IrMgRbCl6 in P312, trigonal, (11-20) surface plane, 9.4 Å film by HSEsol+SOC => electron affinity 4.7 eV
black orthorhombic caesium lead triiodide, (010) surface plane, 9.5 Å film by DFT-r2SCAN => electron affinity 2.8 eV
Co3Hf2Si4 in P2_1/c, monoclinic, point defect V_Co⁰ (6-fold site), 36-atom cell, from the pure elements by DFT-r2SCAN => formation energy 1.9 eV
alpha-gallium sesquioxide in R-3c, rhombohedral, point defect Fe_Ga, 1 in 16 by DFT-PBEsol => calculated widest gap near the Fermi level 1.073 eV, calculated gap between filled and empty levels 1.073 eV; vs experimental value: undoped Ga2O3 (α, corundum, R-3c): band gap = 5.1 eV
IrV2C in P6_3/mmc, hexagonal, neutral antisite vanadium on the Ir sublattice, 32-atom cell by DFT-PBEsol => density of states within about 0.4 eV of the Fermi level 0.665 states/eV per atom
monoclinic V6C5 in C2/m, monoclinic, (110) surface plane, 4.2 Å film by vdW-DF2 (remark: doubtful: it includes the strain energy of another functional's geometry) => surface energy 2.5 J/m²
GaIn2P2As in Cm, monoclinic, point defect V_Ga⁰, 36-atom cell by DFT-r2SCAN => mean outward shift of the defect site's first shell of neighbours -0.130 Å, largest shift of a host atom 0.360 Å
Pd2LaMg in R-3m, rhombohedral, point defect V_Pd⁰, 64-atom cell by DFT-r2SCAN => mean outward shift of the defect site's first shell of neighbours 0.017 Å, largest shift of a host atom 0.149 Å
CuAl2Se4 in I-42m, (101) surface, 4.8 Å film by DFT-PBEsol => surface energy 0.4 J/m²
ZnBeSeTe in Pmm2, orthorhombic, point defect Te_i⁰, 32-atom cell by PBEsol0 => calculated widest gap near the Fermi level 2.847 eV, calculated gap between filled and empty levels 2.847 eV
Cd6SSe2Te3 in Pmm2, Cl substituting for Se, 1 in 4 by DFT-HSE06 => calculated widest gap near the Fermi level 1.083 eV, calculated gap between filled and empty levels 0.000 eV
Ni5Ir in C2/m, monoclinic by DFT-r2SCAN => magnetic moment 0.8 μB per atom